Computed values

Crystal & Case & Method & Remark & Energy above the wurtzite film [meV per formula unit] \\
\hline
GaN in the layered hexagonal phase, with the layers constrained to be flat & lattice-matched in plane to wurtzite (0001), biaxially strained by +1% & DFT-PBEsol & not checked against measurements & 509.9 \\
layered hexagonal AlN alloyed with Sc (33.3% of the cation sublattice), flat layers imposed & Al$_{32}$Sc$_{16}$N$_{48}$ SQS supercell, one configuration, coherent with wurtzite (0001) at 0% biaxial strain & DFT-r2SCAN & not checked against measurements & 240.9 \\
layered hexagonal AlN alloyed with B (4.17% of the cation sublattice), flat layers imposed & Al$_{46}$B$_{2}$N$_{48}$ SQS supercell, one configuration, coherent with wurtzite (0001) at 0% biaxial strain & DFT-r2SCAN & not checked against measurements & 428.8 \\
layered hexagonal GaN alloyed with Gd (8.33% of the cation sublattice), flat layers imposed & Ga$_{44}$Gd$_{4}$N$_{48}$ SQS supercell, one configuration, coherent with wurtzite (0001) at -2% biaxial strain & r2SCAN+rVV10 & not checked against measurements & 593.9 \\